Simulation summary

Ga2Fe2YC in No. 123, -3% biaxial strain in the (001) plane
functional: HSE06 hybrid DFT
lowest optical phonon at the zone centre (negative if imaginary): 129.8 cm⁻¹